First-principles data

At the WC level, LaNaO₆Zr₂ (space group P4/mmm, No. 123) (under an applied pressure of 4 GPa) shows a calculated minimum direct band gap of 3.251 eV.
At the PBEsol level, Sc3GaN4 (space group C2/m) shows a lowest Γ-point phonon frequency excluding acoustic modes (imaginary reported as negative) of 110.4 cm⁻¹.